Calculated properties

FeCoNiZnN (space group No. 47) / PBEsol / net spin moment: 0.5 μ_B/atom
Sc2SeS2 (space group Pm) / PBEsol (remark: doubtful) / static εr: 18
KIrS2 (space group No. 164) / PET-OMat-S (machine-learned potential) / atomic volume: 21 Å3/atom
MgCdHgZnS4 (space group Pm) / PBEsol / bulk modulus B0: 64 GPa